First-principles data

When Mg2TiSn3O10 (Cm, monoclinic) (+0.75% isotropic strain within the (001) plane) is calculated with DFT (LDA) (remark: doubtful), the hole mass (harmonic mean over directions) is 2.696 m_e.
When KRbGe2O3 (R-3m, rhombohedral) is calculated with DFT (LDA), the hole mass (harmonic mean over directions) is 0.217 m_e.